When AgPdZn2 [P2/m] is calculated with SevenNet-0 (machine-learned potential), the enthalpy of mixing ΔH_mix from the R-3m end members AgZn and PdZn is -20.76 meV atom⁻¹.